r²SCAN+rVV10 gives the La2O2Te (103) [I4/mmm]/BaAgP (0001) [P6_3/mmc] interface a work of separation of 0.390 J/m², a closest atomic contact across the interface of 2.76 Å and an interface dipole potential of 0.340 eV.
r²SCAN+rVV10 predicts that Ag(001) on Ti2N(101) (anti-rutile structure) has a work of separation of 2.41 J/m², an interfacial work of adhesion (bounded above by 2γ of the metal) of 2.41 J/m², a Young's contact angle of 30.3 deg and a separation between the metal and substrate slabs of 2.05 Å.
r²SCAN+rVV10 gives Fe (110) on a KCl (001) substrate (remark: this method failed a lab check: a work of adhesion's change between two substrates) a work of separation of 0.450 J/m², an interfacial work of adhesion (bounded above by 2γ of the metal) of 0.451 J/m² and a Young's contact angle of 147 deg.
r²SCAN+rVV10 gives Pm-3m SrTiO3(100) on P63/mmc WSe2(0001) a work of separation of 0.461 J/m², a closest atomic contact across the interface of 2.92 Å and an interface dipole potential of 0.322 eV.
r²SCAN+rVV10 gives the Ti5Si3 (10-10) [P6_3/mcm]/HgCdTe2 (100) [P-4m2] [zincblende (110)] interface, lattice match 2 (remark: this method failed a lab check: work of separation) a work of separation of 1.97 J/m².
r²SCAN+rVV10 gives the TiN (100) [Fm-3m]/GaGeTe (0001) [R-3m] interface (remark: this method failed a lab check: work of separation) a work of separation of 0.478 J/m².
r²SCAN+rVV10 predicts that the MoP (0001) [P-6m2]/Li2O (111) [Fm-3m] interface (remark: this method failed a lab check: work of separation) has a work of separation of 2.06 J/m².
r²SCAN+rVV10 gives Fm-3m Ag(100) on Cmcm Sr3Sn2O7(100) (remark: this method failed a lab check: work of separation) a work of separation of 0.763 J/m².
Experiment gives In on SiO2 a work of adhesion of 0.208 J/m² (429 K, liquid metal, in ultrahigh vacuum, sessile drop). r²SCAN+rVV10 gives In (101) on a rutile-type SiO2 (110) substrate (remark: this method failed a lab check: a work of adhesion's change between two substrates) a work of separation of 0.580 J/m², an interfacial work of adhesion (bounded above by 2γ of the metal) of 0.583 J/m² and a Young's contact angle of 82.6 deg.
r²SCAN+rVV10 predicts that the NaCl (110) [Fm-3m]/GaSb (110) [F-43m] interface, lattice match 2 has a work of separation of 0.192 J/m², a closest atomic contact across the interface of 2.48 Å and an interface dipole potential of -0.783 eV.
r²SCAN+rVV10 predicts that the Li (111) [Im-3m]/DyH2 (111) [Fm-3m] interface has a work of separation of 0.911 J/m², a closest atomic contact across the interface of 1.78 Å and a contact potential of -0.0643 eV.
r²SCAN+rVV10 gives the NdZn (111) [Pm-3m]/Ir (111) [Fm-3m] interface a work of separation of 3.72 J/m², a closest atomic contact across the interface of 2.51 Å and a contact potential of -2.96 eV.
r²SCAN+rVV10 predicts that the MoSi2 (001) [I4/mmm]/TiN (100) [Fm-3m] interface has a work of separation of 1.55 J/m², a closest atomic contact across the interface of 1.84 Å and a contact potential of 1.80 eV.
r²SCAN+rVV10 gives the SiGe (110) [F-43m]/CeO2 (110) [Fm-3m] interface a work of separation of 2.21 J/m², a closest atomic contact across the interface of 1.66 Å and an interface dipole potential of 1.74 eV.
r²SCAN+rVV10 gives the ScPt3 (110) [Pm-3m]/BP (110) [F-43m] interface (remark: this method failed a lab check: work of separation) a work of separation of 3.36 J/m².
r²SCAN+rVV10 gives the YPt2 (111) [Fd-3m]/AlPO4 (0001) [P3_121] interface (remark: this method failed a lab check: work of separation) a work of separation of 2.70 J/m².
r²SCAN+rVV10 predicts that the MoTe2 (001) [P2_1/m]/LaBr3 (10-11) [P6_3/m] interface (remark: this method failed a lab check: work of separation) has a work of separation of 0.179 J/m².
r²SCAN+rVV10 predicts that Im-3m V(100) on Fm-3m TiN(100), fit 2 has a work of separation of 2.71 J/m², a closest atomic contact across the interface of 2.03 Å and a contact potential of 0.945 eV.
r²SCAN+rVV10 gives Pnma MoO3(100) on I4/mmm Ba2ZrO4(001) a work of separation of 0.581 J/m², a closest atomic contact across the interface of 2.69 Å and an interface dipole potential of 3.06 eV.
r²SCAN+rVV10 predicts that the Sr2Ru3O10 (110) [C2/m]/TiSi2 (001) [Fddd] interface has a work of separation of 4.23 J/m², a closest atomic contact across the interface of 1.65 Å and a contact potential of 2.09 eV.
r²SCAN+rVV10 gives the C (0001) [P6_3/mmc]/Zn2PN3 (100) [Cmc2_1] interface (remark: this method failed a lab check: work of separation) a work of separation of 0.338 J/m².
r²SCAN+rVV10 predicts that the Ti3AlC2 (0001) [P6_3/mmc]/Bi2Se3 (0001) [R-3m] interface (remark: this method failed a lab check: work of separation) has a work of separation of 3.15 J/m².
r²SCAN+rVV10 predicts that C2/m Sb2AsS2(20-1) on F-43m GaAs(100), fit 2 has a work of separation of 0.626 J/m², a closest atomic contact across the interface of 2.40 Å and an interface dipole potential of -0.365 eV.
r²SCAN+rVV10 predicts that the YB12 (100) [Fm-3m]/ZnGa2Se4 (100) [I-4] interface (remark: this method failed a lab check: work of separation) has a work of separation of 1.14 J/m².
r²SCAN+rVV10 predicts that the Li (100) [Im-3m]/Ru4Si3 (001) [Pnma] interface, lattice match 2 has a work of separation of 2.54 J/m², a closest atomic contact across the interface of 2.45 Å and a contact potential of -1.67 eV.
r²SCAN+rVV10 predicts that the Ag (110) [Fm-3m]/CaMnO3 (100) [Pnma] interface (remark: this method failed a lab check: work of separation) has a work of separation of 1.46 J/m².
r²SCAN+rVV10 gives the TiAl (110) [P4/mmm]/TiNiSn (110) [F-43m] interface (remark: this method failed a lab check: work of separation) a work of separation of 2.99 J/m².
r²SCAN+rVV10 gives Fm-3m Al(110) on Cmc21 Si2N2O(110), fit 2 (remark: this method failed a lab check: work of separation) a work of separation of 1.66 J/m².
r²SCAN+rVV10 gives the GaAs (110) [F-43m]/Sr2ZnN2 (001) [I4/mmm] interface a work of separation of 0.524 J/m², a closest atomic contact across the interface of 3.14 Å and an interface dipole potential of 2.21 eV.
r²SCAN+rVV10 predicts that the SiS2 (010) [Ibam]/SrMoO4 (001) [I4_1/a] interface has a work of separation of 0.385 J/m², a closest atomic contact across the interface of 3.10 Å and an interface dipole potential of -0.416 eV.
r²SCAN+rVV10 predicts that I4/mmm TiGa3(112) on P42/mnm MoO2(100) has a work of separation of 1.90 J/m², a closest atomic contact across the interface of 1.83 Å and a contact potential of -2.11 eV.
r²SCAN+rVV10 gives P-3m1 Mg3Sb2(01-11) on P42/mnm SnO2(101), fit 4 a work of separation of 2.25 J/m², a closest atomic contact across the interface of 1.93 Å and an interface dipole potential of 0.140 eV.